{"formula": "Co2Ge3O8", "sg": "C2/m, No. 12", "case": "(100) slab, t_film = 14.3 Å", "xc": "r2SCAN", "remark": "doubtful: the cells may be in different spin or electronic states, so their differences needn't come from the stated change", "ionization energy [eV]": 4.83}
{"formula": "CuSbS3", "sg": "C2/m, No. 12", "xc": "r2SCAN", "formation energy [eV per atom]": -0.11}
{"formula": "Sn4Si9C", "sg": "Cm, No. 8", "xc": "PET-OMat-S (machine-learned potential)", "formation energy [eV per atom]": 0.25}
{"formula": "Cu2GeS3", "sg": "Cmc21, No. 36", "xc": "SevenNet-0 (machine-learned potential)", "volume [Å³ per atom]": 18.8}
{"formula": "BiSrO2Br", "sg": "P21/m, No. 11", "case": "point defect Sb_Bi, 1 of 6 replaced", "xc": "PET-OMat-S (machine-learned potential)", "substitution energy [eV]": -0.31}
{"formula": "MgCaTeSO8", "sg": "P3m1, No. 156", "xc": "MACE-MPA-0+D3(BJ) (machine-learned potential)", "volume [Å³ per atom]": 14.2}
{"formula": "Au3Pt4", "sg": "R-3m, No. 166", "case": "point defect Pd_Pt (site 1 of 2), 6.25% Pd substitution", "xc": "r2SCAN", "density of states within about 0.4 eV of the Fermi level [states/eV per atom]": 0.926}
{"formula": "SrNiSi3", "sg": "I4mm", "xc": "PBEsol", "volume [Å³ per atom]": 16.7}
{"formula": "In3Cu2", "sg": "P-3m1, No. 164", "case": "neutral point defect Va_In (6-fold site), 30-atom supercell", "xc": "HSE06", "density of states within about 0.4 eV of the Fermi level [states/eV per atom]": 0.300}
{"formula": "Al2BAs3", "sg": "I-4m2, No. 119", "case": "(100) slab, t_film = 3.8 Å", "xc": "HSE06", "ionization energy [eV]": 5.50}
{"formula": "Ti8CoRhAl6", "sg": "P1", "xc": "r2SCAN-L", "remark": "doubtful: it includes the strain energy of another functional's geometry", "formation energy [eV per atom]": -0.32}
{"formula": "Rh2PdZn3", "sg": "P4/mmm", "case": "neutral Zn vacancy (8-fold site), 24-atom cell, from the pure elements", "xc": "PET-OMat-S (machine-learned potential)", "formation energy [eV]": 2.80}
{"formula": "IrCuS2", "sg": "P21/m, No. 11", "xc": "vdW-DF2", "electron effective mass [electron masses]": 0.38}
{"formula": "Nb5Ta2HfN8", "sg": "P1, No. 1", "case": "neutral point defect Va_N (site 2 of 8), pure-element reservoirs, 32-atom supercell", "xc": "SCAN+rVV10", "remark": "doubtful: it includes the strain energy of another functional's geometry", "formation energy [eV]": 3.23}
{"formula": "RhNiAuIn", "sg": "F-43m", "case": "neutral Ni vacancy, 32-atom cell, from the pure elements", "xc": "r2SCAN+rVV10", "formation energy [eV]": 0.16}
{"formula": "CrLaS3", "sg": "Pnma, No. 62", "case": "(010) slab, t_film = 7.5 Å", "xc": "r2SCAN+rVV10", "magnetic moment [μB per atom]": 0.60}
{"formula": "HfWMo2Si8", "sg": "Cmmm", "case": "neutral H interstitial, 24-atom cell, from the pure elements", "xc": "BLYP", "remark": "doubtful: it includes the strain energy of another functional's geometry", "formation energy [eV]": 0.81}
{"formula": "Co2CdF6", "sg": "P-31m, No. 162", "case": "(10-10) slab, t_film = 4.5 Å", "xc": "HSE06", "ionization energy [eV]": 7.21}
{"formula": "Ni2WSi3", "sg": "Pmc21, No. 26", "xc": "r2SCAN", "formation energy [eV per atom]": -0.37}
{"formula": "FeP4", "sg": "C2221, No. 20", "case": "(001) slab, t_film = 10.9 Å", "xc": "r2SCAN+rVV10", "work function [eV]": 5.43}
{"formula": "Ti2Hf2N3", "sg": "C2/m, No. 12", "xc": "OFR2", "remark": "doubtful: it includes the strain energy of another functional's geometry", "formation energy [eV per atom]": -1.81}
{"formula": "CuAu3", "sg": "Pmmn, No. 59", "xc": "r2SCAN", "lattice constant a [Å]": 4.688, "lattice constant b [Å]": 5.589, "lattice constant c [Å]": 4.940, "density [g/cm³]": 16.79, "mean distance to the nearest neighbour [Å]": 2.787, "shortest distance between two atoms [Å]": 2.781}
{"formula": "TiAgCuMgS4", "sg": "I-4, No. 82", "xc": "r2SCAN", "volume [Å³ per atom]": 21.0}
{"formula": "W2Hf", "sg": "P63/mmc, No. 194", "case": "point defect Ta_W (6-fold site), 1 of 24 replaced", "xc": "r2SCAN", "density of states within about 0.4 eV of the Fermi level [states/eV per atom]": 0.496}